DFT results

- ScAlO3 (R32), R3 order with 43% unlike pairs: PBE relative energy vs. R3c ordering 37.12 meV/atom
- AlGaO$_{3}$ (R$\bar{3}$, No. 148), R-3 order with 25% unlike pairs: PET-OMAD-S (machine-learned potential) relative energy vs. R3c ordering -0.076 meV/atom